Computed values

| crystal | space group | case | functional | mean density of states in a window of roughly ±0.2 eV centred on EF [states/eV per atom] |
|---|---|---|---|---|
| Ag2Cu2PBr | P4mm | in the unit cell of Ag2Cu2PCl | DFT (LDA) | 0.138 |